At the hybrid DFT (HSE06) level, a vacancy of O in rutile SnO2 [P42/mnm] (charge +1, spin 1/2, about C2v symmetry, nucleus: Sn with 6 O at 2.05 to 2.09 Å, 4.82 Å from the atom with the most spin, mean of 4 alike) (remark: the isotropic part lacks core polarization) shows a tin-119 hyperfine tensor eigenvalue with the smallest absolute value of -130 MHz, a ¹¹⁹Sn HFC tensor principal value (second largest in magnitude) of -130 MHz and a largest-magnitude principal value of the ¹¹⁹Sn hyperfine tensor of -132 MHz.